According to r²SCAN+rVV10, H2 adsorbed on hydroxylated monoclinic ZrO2(-111), with 4.5 bridging OH per nm², carrying the product of O-H* + Ru(cymene)(chd) → O-Ru(cymene)(chd·H)* (1.33 nm² cell) has a closest approach of the molecule's H to any surface Zr atom of 2.81 Å and a Bader net charge of the adsorbate of -0.01 e.